Computed values

When tetragonal C4Ti3V in No. 139 is calculated with r²SCAN, the ε_2^inter(0.5 eV) is 22, the ε_2^inter(0.75 eV) is 13, the ε_2^inter(1 eV) is 12, the ε_2^inter(1.25 eV) is 12, the ε_2^inter(1.5 eV) is 15 and the ε_2^inter(2 eV) is 19.